DFT results

| formula | system | theory | remark | mean interatomic distance of the Si-O bonds to the surface [Å] | mean Bader charge summed over the atoms of a molecule's largest adsorbed fragment [e] | change in cell dipole moment relative to the uninhibited surface, positive with the positive end outward [e Å] |
|---|---|---|---|---|---|---|
| a-Al$_2$O$_3$ slab with 7.2 surface OH per nm² | full inhibitor layer of (dimethylamino)trimethylsilane (bound by SiMe3(NMe2) + H* → SiC3H9* + C2H7N), 1.11 nm² cell, 2.7 molecules per nm² | r2SCAN+rVV10 | one patch of a glass that a learned potential made; the slab has a lower form | 1.63 | 0.83 | -0.16 |
| Mo(110) surface covered by half a monolayer of oxygen on triply coordinated sites in a (2×1) pattern | inhibitor layer of (dimethylamino)trimethylsilane (bound by SiMe3(NMe2) → SiC3H9* + C2H6N*), 1.82 nm² cell, 0.6 molecules per nm² | r2SCAN+rVV10 | sensitive to the site | 1.71 | 0.85 | 0.85 |
| a-HfO$_2$ slab with 6.7 surface OH per nm² | inhibitor layer of trichloro(propyl)silane (bound by Si(nPr)Cl3 + H* → SiC3H7Cl2* + HCl), 1.19 nm² cell, 0.8 molecules per nm² | r2SCAN+rVV10 | one patch of a glass that a learned potential made | 1.59 | 0.80 | -0.48 |